Computed values

[LDA] FePdSb (space group P4/nmm, no. 129), uudd state: maximum local spin moment = 1.965 Bohr magnetons, energy difference E − E(ferromagnetic start) = 12.42 meV per Fe atom
[optPBE-vdW] Y6IrO12 (space group R-3, no. 148), +4.5% strain applied along the [0001] axis: maximum local spin moment = 1.571 Bohr magnetons
[r2SCAN] TiV3O8 (space group Pm, no. 6), shear strain of +3.6% between the [100] and [010] directions: maximum local spin moment = 1.081 Bohr magnetons, E_strain = 1.461 meV/atom, shearing stress (τ) = 0.787 GPa
[rVV10] C6H16CoN10O8 (space group P-1, no. 2), (001)-plane biaxial strain: +3.6%: maximum local spin moment = 2.599 Bohr magnetons, E_strain = 2.511 meV/atom, avg. in-plane stress (+ = tension) = 1.201 GPa